First-principles data

ScNbC2 (space group R-3m)
functional: r2SCAN
phonon-limited in-plane resistivity ρ_ab at room temperature: 26.04 μΩ·cm
c-axis ρ_e-ph at room temperature: 25.85 μΩ·cm
electron-phonon coupling strength λ: 0.297
conduction-electron mean free path at room temperature: 11.58 nm

HfTaGa (space group P4/nmm, tetragonal)
functional: r2SCAN
D_calc: 12.82 g/cm³
average nearest-neighbor distance: 2.774 angstrom
unit-cell edge length a: 3.864 angstrom
unit cell dimension c: 7.444 angstrom
average nearest-neighbor distance at the 9-coordinate Hf site: 3.008 angstrom

Sr2ZnTe2F2 (space group P-4m2, tetragonal)
functional: PBEsol
minimum optical phonon frequency ω_min at the Γ point (imaginary modes negative): 61.42 cm⁻¹

MoVN2 (space group P-6, hexagonal)
functional: LDA (VWN)
theoretical band gap: 0.00 eV

Li2HgSnSeTe3 (space group Cm), +1.6% uniaxial strain along [010]
functional: PET-OMat-S (machine-learned potential)
cell volume per atom: 32.1 Å³/atom

NiGa2Se4 (space group I-42m, tetragonal)
functional: r2SCAN
magnetic moment: 0.00 μ_B/atom

VNi2Ag (space group P4/mmm, tetragonal)
functional: HSE06
minimum optical phonon frequency ω_min at the Γ point (imaginary modes negative): 98.37 cm⁻¹

Rb3K3Hg3Te2Se (space group Imm2), at 3 GPa
functional: r2SCAN
minimum optical phonon frequency ω_min at the Γ point (imaginary modes negative): 13.49 cm⁻¹
mean high-frequency relative permittivity: 6.192
isotropically averaged refractive index n(λ → ∞): 2.488

tin monocarbide (space group Cm, monoclinic)
functional: LDA
theoretical band gap: 0.00 eV

SbRuF6 (space group R-3, rhombohedral)
functional: PBEsol
remark: without LO-TO splitting
highest phonon wavenumber at q = 0 (without LO–TO splitting): 527 cm⁻¹

Sn3Ge4C (space group P3m1, trigonal), at 3 gigapascals
functional: HSE06
cell volume per atom: 23.0 Å³/atom

Co2PdPt5 (space group I4/mmm, tetragonal), under uniaxial strain of -1.2% in the [001] direction
functional: PBEsol+DMFT
maximum dynamically screened moment of a d shell in the paramagnetic state: 1.742 μB
largest instantaneous d-shell magnetic moment: 1.968 μB
quasi-particle mass in units of the bare band mass: 3.885